Calculated properties

formula & symmetry & functional & result \\
\hline
CoP3O9 & P-1 & r2SCAN+U & mean Bader charge (Co) 1.90 e; mean Bader charge (P) 3.88 e; mean Bader charge (O) -1.51 e \\
CsNpBS4 & P21/m & r²SCAN & mean Bader charge (Cs) 0.84 e; mean Bader charge (Np) 2.07 e; mean Bader charge (B) 1.60 e; mean Bader charge (S) -1.13 e \\
SrCu3Sb2 & C2/m & r²SCAN & mean Bader charge (Sr) 1.40 e; mean Bader charge (Cu) -0.01 e; mean Bader charge (Sb) -0.69 e \\
La6CoIn2Ga & R-3 & r²SCAN & mean Bader charge (La) 0.87 e; mean Bader charge (Co) -1.16 e; mean Bader charge (In) -1.32 e; mean Bader charge (Ga) -1.41 e \\
Ce2AgS4 & Fdd2 & r²SCAN & mean Bader charge (Ag) 0.35 e; mean Bader charge (Ce) 1.96 e; mean Bader charge (S) -1.07 e \\
CdP2O6 (cadmium metaphosphate) & C2/c & r²SCAN & mean Bader charge (Cd) 1.49 e; mean Bader charge (P) 3.88 e; mean Bader charge (O) -1.54 e \\
La2Cu3InSn4 & P-4m2 & r²SCAN & mean Bader charge (La) 1.49 e; mean Bader charge (Cu) -0.37 e; mean Bader charge (In) 0.04 e; mean Bader charge (Sn) -0.47 e \\
Sr3Ag6Sb5 & Pmmn & r2SCAN+rVV10 & mean Bader charge (Sr) 1.42 e; mean Bader charge (Ag) -0.22 e; mean Bader charge (Sb) -0.58 e \\
Ti4Zn5Ga & C2/m & r²SCAN & mean Bader charge (Ti) 1.03 e; mean Bader charge (Zn) -0.65 e; mean Bader charge (Ga) -0.89 e \\
Fr2TlYbF6 & Fm-3m & r²SCAN & mean Bader charge (Fr) 0.93 e; mean Bader charge (Tl) 0.88 e; mean Bader charge (Yb) 2.29 e; mean Bader charge (F) -0.84 e \\
C5H8NO8PSr2 & P-1 & r2SCAN+rVV10 & mean Bader charge (Sr) 1.69 e; mean Bader charge (C) 0.75 e; mean Bader charge (P) 3.66 e; mean Bader charge (O) -1.41 e; mean Bader charge (N) -1.09 e; mean Bader charge (H) 0.20 e \\
LuCu2Si2 & I4/mmm & r²SCAN & mean Bader charge (Lu) 1.68 e; mean Bader charge (Cu) -0.32 e; mean Bader charge (Si) -0.52 e \\
Rb2KAuO2 & Pnnm & r2SCAN+rVV10 & mean Bader charge (Rb) 0.78 e; mean Bader charge (K) 0.82 e; mean Bader charge (Au) 0.08 e; mean Bader charge (O) -1.23 e \\
Sr3Ga2Ge2 & C2/m & r²SCAN & mean Bader charge (Sr) 1.34 e; mean Bader charge (Ga) -0.70 e; mean Bader charge (Ge) -1.31 e \\
Zr6PdP2 & P-62m & r²SCAN & mean Bader charge (Zr) 1.02 e; mean Bader charge (Pd) -2.18 e; mean Bader charge (P) -1.97 e \\
Pb4Pt2Sb2O13 & Imm2 & r²SCAN & mean Bader charge (Pb) 1.38 e; mean Bader charge (Pt) 1.68 e; mean Bader charge (Sb) 3.05 e; mean Bader charge (O) -1.15 e \\